crystal	symmetry	case	method	remark	result
Ag2Cu5Al5	P3m1	Ga substituting for Al (site 4 of 5), 5% Ga	GGA-PBEsol	-	mean density of states in a window of roughly ±0.4 eV centred on EF 0.329 states/eV per atom
ScOsGe	P-62m	As substituting for Ge (next to 6 Os and 3 Sc), 1 in 9	MACE-MPA-0 (machine-learned potential)	-	energy of substitution 0.0 eV
Y3Cu4Si2	C2/m	(001) surface, 23.0 Å film	HSE	doubtful: it includes the strain energy of another functional's geometry	surface energy γ 1.2 J m⁻²
Co2PdSi2	P4/mbm	(100)-oriented surface, 6.6 Å film	GGA-PBEsol	-	net magnetic moment μ 0.1 Bohr magnetons per atom
IrRhAl4	C2/m	(010)-oriented surface, 7.1 Å film	GGA-PBEsol	-	mean density of states in a window of roughly ±0.2 eV centred on EF 0.392 states/eV per atom
cadmium oxide	P63/m	(0001)-oriented surface, 7.4 Å film	GGA-PBEsol	-	EA 4.9 eV
Ta3B4	Immm	In substituting for Ta (7-fold site), 1 in 15	r²SCAN	-	energy of substitution 4.5 eV
InGaAl2P4	I-42m	neutral Ga on the Al site, 40-atom cell, from the pure elements	GGA-PBEsol	-	defect formation energy 0.4 eV